Computed values

Within r2SCAN+rVV10, the etch step *Ga + *NH2 + HF(g) → *Ga-F + NH3(g) (HF turning NH2 into NH3; once the site has reacted with 1 HF) on GaN(101̄0) passivated with a single OH on every outermost Ga and a single H on every outermost N (0.99 nm² cell) (remark: the saddle covers only a later part of the step) is found to have a Ga-F distance at the transition state (a bond that the reaction forms) of 3.41 Å, a N-H distance at the transition state (a bond that the reaction forms) of 1.89 Å, a fluorine–hydrogen separation in the transition state for the bond that breaks of 0.95 Å, a N-Ga distance at the transition state (a bond that the reaction breaks, shorter of two) of 2.00 Å, a N-Ga distance at the transition state (a bond that the reaction breaks, longer of two) of 3.39 Å and a lower bound for the imaginary wavenumber at the transition state of 317 cm^-1.